First-principles data

TiNi in P4/nmm, +1% biaxial strain in the (001) plane by GGA-PBEsol => density of states at the Fermi level 1.212 states/eV per atom, mean Fermi velocity 2.072 10⁵ m/s, energy relative to the unstrained cell 1.814 meV/atom
cubic LiMoTa2 in Fm-3m by GGA-PBE => density of states at the Fermi level 0.826 states/eV per atom, mean Fermi velocity 4.181 10⁵ m/s
rhombohedral NbY in R-3m by GGA-PBEsol => density of states at the Fermi level 1.227 states/eV per atom, mean Fermi velocity 4.713 10⁵ m/s, energy relative to the P-6m2 structure 2.46 meV/atom
rhombohedral CGeSi2 in R3m by r²SCAN => density of states at the Fermi level 0.158 states/eV per atom, mean Fermi velocity 6.542 10⁵ m/s
Ga2TeS in R-3m by GGA-PBEsol => density of states at the Fermi level 0.420 states/eV per atom, mean Fermi velocity 9.748 10⁵ m/s
hexagonal ISbZn2 in P-6m2, at 0.5 GPa by GGA-PBEsol => density of states at the Fermi level 0.312 states/eV per atom, mean Fermi velocity 7.074 10⁵ m/s
trigonal AlHPbSi in P3m1 by r2SCAN+rVV10 => density of states at the Fermi level 0.095 states/eV per atom
cubic hafnium monosilicide in Pm-3m by optB88-vdW => density of states at the Fermi level 1.266 states/eV per atom